## wurtzite AlSb
PET-OMAD-S (machine-learned potential) results
lowest zone-centre optic mode frequency (negative when imaginary): 47.96 cm^-1

## barium nickel molybdenum selenide Ba2NiMoSe6 [Fm-3m], P = 6 GPa
GGA-PBEsol results
DOS within ~0.2 eV of E_F: 0.802 states/eV per atom

## hafnium titanium selenide Hf4TiSe10, 2D form, +1% equibiaxial in-plane strain
GGA-PBEsol results
remark: doubtful: the gap is so narrow that the bands may be crossed or inverted
theoretical energy band gap: 0.12 eV

## 10H-ZnS, -1.6% biaxial strain parallel to (0001)
GGA-PBE results
m_e*: 0.17 m_0
expt.: unstrained ZnS (phase not stated): electron mass = 0.27 m_e (300 K, zincblende and wurtzite not distinguished)